{"formula": "tetragonal CrPt6Ga intermetallic", "sg": "P4/mmm, #123", "xc": "PBEsol", "density of states within about 0.2 eV of the Fermi level [states/eV per atom]": 1.105, "spin polarisation near the Fermi level [%]": 47.81, "largest spin moment on one atom [μB]": 2.533, "magnetocrystalline anisotropy (positive for an easy axis) [meV/atom]": -0.121, "magnetocrystalline anisotropy per volume (positive for an easy axis) [MJ/m³]": -1.337, "orbital moment of the most magnetic element [μB]": 0.134}
{"formula": "AuCu3-type Sn3U", "xc": "HSE12s", "remark": "not the ground state", "density of states within about 0.2 eV of the Fermi level [states/eV per atom]": 0.481}